[r²SCAN] HgTe (mercury telluride) (#221): density of states within about 0.2 eV of the Fermi level = 0.777 states/eV per atom, mean Fermi velocity = 7.558 10⁵ m/s
[GGA-PBEsol] Sc3TiN4 (scandium titanium nitride) (#221), ε_biax = +1.5% in the (110) plane: density of states within about 0.2 eV of the Fermi level = 0.172 states/eV per atom
[GGA-PBEsol] ordered InP0.25Sb0.75 (#156), ε_biax = +1.6% in the (0001) plane: density of states within about 0.2 eV of the Fermi level = 0.060 states/eV per atom, energy relative to the unstrained cell = 4.807 meV/atom, mean in-plane stress, positive in tension = 1.457 GPa
[LAK] intermetallic Co2AgAl (#225): density of states within about 0.2 eV of the Fermi level = 0.650 states/eV per atom, mean Fermi velocity = 4.271 10⁵ m/s, spin polarisation near the Fermi level = -51.57 %, largest spin moment on one atom = 1.475 μB
[GGA-PBEsol] MoReSe4 (molybdenum rhenium selenide), 2D sheet, strained +3% along both in-plane axes: density of states within about 0.2 eV of the Fermi level = 0.559 states/eV per atom, energy relative to the unstrained cell = 17.12 meV/atom, mean in-plane stress, positive in tension = 2.811 N/m
[GGA-PBE] intermetallic TiIr2Al3 (#164): density of states within about 0.2 eV of the Fermi level = 0.626 states/eV per atom
[DFT-LDA] Pt1 S1 Te1 (#156), under 1.5 GPa: density of states within about 0.2 eV of the Fermi level = 0.273 states/eV per atom, mean Fermi velocity = 4.764 10⁵ m/s
[WC] RuNiSi4 (ruthenium nickel silicide) (#166), under 4.5 GPa: density of states within about 0.2 eV of the Fermi level = 0.339 states/eV per atom
[r²SCAN] L12 NiAu3 (#221) (remark: doubtful): density of states within about 0.2 eV of the Fermi level = 0.588 states/eV per atom
[rev-vdW-DF2] Nb1 Se2 Te2 W1 (#156), under biaxial strain of +3% in the (0001) plane, other dimensions fixed: density of states within about 0.2 eV of the Fermi level = 0.572 states/eV per atom, energy relative to the unstrained cell = 20.01 meV/atom, mean in-plane stress, positive in tension = 4.453 GPa
[DFT-LDA] Nb4CN3 (Pm), -1.5% biaxial strain in the (100) plane, other dimensions held: density of states within about 0.2 eV of the Fermi level = 0.436 states/eV per atom
[LDA (VWN)] intermetallic MnCoPd6 (#123): density of states within about 0.2 eV of the Fermi level = 1.313 states/eV per atom, spin polarisation near the Fermi level = -46.90 %, largest spin moment on one atom = 3.846 μB
[r²SCAN] MoReS4, sheet, +6% biaxial strain in its plane: density of states within about 0.2 eV of the Fermi level = 0.558 states/eV per atom, energy relative to the unstrained cell = 62.65 meV/atom, mean in-plane stress, positive in tension = 6.100 N/m
[PBE+D3(BJ)] purple plague (AuAl2): density of states within about 0.2 eV of the Fermi level = 0.301 states/eV per atom, mean Fermi velocity = 10.95 10⁵ m/s
[DFT-LDA] Au1 Cu2 O4 Sb1 (#10): density of states within about 0.2 eV of the Fermi level = 0.504 states/eV per atom
[r²SCAN] Ca2 Cl2 Cu1 O2 (#139), ε_biax = +2.4% in the (001) plane: density of states within about 0.2 eV of the Fermi level = 0.137 states/eV per atom, energy relative to the unstrained cell = 11.01 meV/atom, mean in-plane stress, positive in tension = 4.482 GPa